Crystal, Case, Functional, Remark, Result
S⁻ formation via the gas-phase ion-pair process CdS + e → S⁻ + Cd⁺ + e, -, CCSD(T)//ωB97X-D3(BJ), not checked against measurements, "E_th (thermochemical, 0 K) 7.92 eV"
bare Cu(111) surface, "adsorbed product of the step SiH2Cl2 → SiH2Cl* + Cl*, coverage = 1.14/nm2", r2SCAN on r2SCAN+rVV10 geometries, the product may have lower forms, Φ_(surface+adsorbate) 4.94 eV
reaction HBr* → Br* + H* on Si-terminated C54-TiSi2(111) precovered with 8.8 Br per nm², lateral cell area: 1.36 nm², harmonic transition-state theory on optB88-vdW//rev-vdW-DF2, "the same calculation in rev-vdW-DF2 missed its lab check on clean surfaces' barriers; the surface itself rearranges; the layer has a lower arrangement that the search missed; the layer rearranges into a higher form than its reference, and a lower one may exist; the search may have missed a lower arrangement of the layer; may include a further rebuilding of the surface; the layer is metastable", "log10 of the reverse rate constant in s⁻¹ at 300 °C, per site at unit coverages -2.9"
Ge, "substitutional Pt atom, net spin moment: 1 μB for charge +1, 0 μB for charge 0", HISS + one-dimensional multiphonon theory with HSE06 coupling, "the spin is unsure; from an extrapolated curve; such values missed their lab check badly, and real capture can be far faster", "σ_p (direct multiphonon, 300 K, q = 0) 6.7e-14 cm²"
amorphous InGaZnO4 (cooled at 270 K/ps), "O atom (of a hydroxyl; neighbours Ga at 1.91 Å (which has 4 O), In at 2.24 Å (5 O), Zn at 2.33 Å (5 O); H at 0.973 Å; 0.97 Å from the defect) at interstitial H (charge -1; as a hydroxyl; nearest metals Ga at 2.5 Å, Zn at 2.6 Å, Ga at 2.6 Å, In at 2.8 Å and Ga at 3.0 Å)", LAK ΔSCF on r2SCAN geometries, "a learned potential made the glass; metals trap two of the electrons, and in HSE06 such forms are almost never as stable as charge +1; includes a lasting rearrangement of the glass; without the cell's charged background, about 0.2 eV higher per unit of positive charge", O 1s core-level binding energy shift relative to the O average in the defect-free film 2.08 eV
Si(110) with H termination away from the reaction site, "reaction GeH4(g) → GeH3* + H* (dissociative adsorption; GeH3 goes to the Si atom and H to the Ge atom) at two bonded surface atoms (bare Si and bare Ge), lateral cell area of 1.25 nm²", r2SCAN+rVV10, one fragment hasn't reached its own site; other bonds change too, change in zero-point energy from the separated reactants to the product 0.03 eV
amorphous TiO2 with 4.1×10¹⁴ OH/cm², "bis(ethylcyclopentadienyl)ruthenium adsorbed, slab cell with a surface area of 1.46 nm²", r2SCAN+rVV10, one patch of a glass that a learned potential made, d_min(Ru_molecule–H_surface) 2.48 Å; net Bader charge on the adsorbed molecule 0.11 e
aqueous cleavage of the Hf-O bond of Hf(OH)3-OHf(OH)3 (a cluster model of HfO2) by oxalic acid, "3 additional explicit H₂O, etchant at 1 mol L⁻¹, path starting with binding of the new group at the metal center", r2SCAN-D4/SMD//B3LYP-D4, "this method missed its lab check; the change with temperature is unreliable; rough, as its top isn't a saddle; the metal has fewer neighbors than in many solids, so may react far more easily than its film; the metal may hold too few waters; ωB97M-V's barriers on metals are below measured ones; forms with a further bridge, which can be much lower, were left out", per-bond log10 TST rate (rate in s⁻¹) for 1 M etchant at T = 80 °C 3.6
atomic I adsorbed on Si-terminated CoSi2(111) precovered with 16.1 Si per nm², 1.12 nm² cell, rev-vdW-DF2, -, Bader charge on the adsorbate (net) -0.44 e; ΔΦ (after minus before adsorption) -0.02 eV; highest adsorbate normal-mode frequency (harmonic approximation) 141 cm-1
"hydroxylated monoclinic HfO2(-111) surface (2.3 terminal OH/nm², 2.3 bridging OH/nm²)", surface O atom (bonded to 3 Hf; 1.3 Å below the surface's top heavy atom; one of 3 alike), r2SCAN+rVV10, -, shortest O–Hf bond length 2.15 Å; longest O–Hf bond length 2.19 Å
gas-phase dissociative electron attachment e⁻ + Ga(allyl) → Ga⁻ + allyl, -, PBE0-D3(BJ)//ωB97X-D3(BJ), not checked against measurements; an atom's spin-orbit lowering may be too small, "E_th (thermochemical, 0 K) 1.90 eV"
the gas-phase dissociative ionization e⁻ + WHF2 → WF2 + H⁺ + 2 e⁻, -, ωB97M-V//ωB97X-D3(BJ), not checked against measurements; a ground state's spin is unsure, "E_th (thermochemical, 0 K) 15.86 eV"
bimolecular surface step Ir(CO)3(ad) + Al(CH3CH(CH2)CH3)3Cl(ad) → Ir(CH3CH(CH2)CH3)(CO)3(ad) + Al(CH3CH(CH2)CH3)2Cl(ad) on the Al/Ir-terminated (110) facet of IrAl, -, rev-vdW-DF2, this method puts whole depositions too far uphill; a bond is so stretched that an adsorbate may be little more than its pieces; an adsorbate has partly split, reaction energy with each species adsorbed separately -1.21 eV
(110) silicon with HfO2 over an interlayer of SiO2, model's 72 Si atoms bonded to four Si in the Si in a stack, PBEsol on HSE06 geometries, atoms' shifts narrowly missed their lab check; one small model of the interface; the frozen core made Si's shifts 12% too large in test molecules, "mean initial-state ΔBE(Si 2p) relative to the Si interior average -0.02 eV; min. initial-state Si 2p CLS (vs. Si interior average) -0.27 eV; highest Si 2p binding energy shift in the initial-state approximation, referenced to the average inside the silicon 0.24 eV"
α-cristobalite SiO2(101) with 4.9 single silanols per nm², "C atom (in a molecule with no bond to the surface; bonded to 3 H and Hf) of intact adsorbed Hf(MeCp)2Me(OMe), coverage 0.61 per nm²", r2SCAN ΔSCF on r2SCAN+rVV10 geometries, not checked against measurements, core-level C 1s binding-energy shift (relative to C bonded to 3 H and Hf in gaseous Hf(MeCp)2Me(OMe)) 0.31 eV; initial-state part of the C 1s shift (relative to C bonded to 3 H and Hf in gaseous Hf(MeCp)2Me(OMe)) 0.79 eV; final-state (screening) part of the C 1s shift (relative to C bonded to 3 H and Hf in gaseous Hf(MeCp)2Me(OMe)) -0.48 eV
bare Al(111) surface, "C atom (bonded to H and 2 C; one of 3 alike) of intact adsorbed pyridine, coverage = 0.91/nm2", r2SCAN ΔSCF on r2SCAN+rVV10 geometries, "its lab check passed, but had no case like this; a charge-transfer final state, so the main line may lie higher", "C 1s binding energy (referenced to the Fermi level, calibrated to one measured line) 285.11 eV"